Calculated properties

We ran BEEF-vdW on rev-vdW-DF2 geometries on an ordered monolayer of the phosphonic acid C11H25O4P (R-PO(OH)2 → RPO3H* + H*, R = 11-hydroxyundecyl, H* on a surface anion) on clean rutile TiO₂(110) (2.61 molecules/nm², 1 per cell) (remark: not checked against measurements; sensitive to the slab's thickness) and found that its per-molecule reaction energy ΔE_r (from the uncoated surface and gaseous reactant, ΔE_r < 0 favorable) is -2.68 eV.
We ran BEEF-vdW on rev-vdW-DF2 geometries on an ordered monolayer of the silanetriol C10H7F17O3Si (O-H* + R-Si(OH)3 → O-Si(OH)2R* + H2O, R = 1H,1H,2H,2H-perfluorodecyl) on hydroxylated rutile SnO2(110), with 4.7 terminal OH and 4.7 bridging OH per nm² (2.33 molecules/nm², 1 per cell) (remark: not checked against measurements; sensitive to the slab's thickness; the silanes aren't cross-linked) and found that its per-molecule reaction energy ΔE_r (from the uncoated surface and gaseous reactant, ΔE_r < 0 favorable) is -1.04 eV.